Calculated properties

Hf₄Sc₂LiNaO₁₂ [Pm]; PBEsol (remark: doubtful); hole effective mass (harmonic mean over directions): 1.143 m0
Ga6PAs5 [P3m1], +1.2% biaxial strain in the (10-10) plane; GFN1-xTB (tight binding); elastic strain energy: 2.461 meV atom⁻¹; average in-plane stress (tensile positive): 1.373 GPa
BiTeCl [P63mc], +0.8% biaxial strain in the (0001) plane; r2SCAN+D3(BJ); cell volume per atom: 33 A^3/atom
matlockite-type BaFBr [P4/nmm]; PBEsol; hole effective mass (harmonic mean over directions): 1.058 m0